DFT results

crystal, space group, theory, μ_0M_s [T], spin polarization at EF [%]
ZnPt₂RhO₆, "Cmmm, #65", r²SCAN, 0.039, -88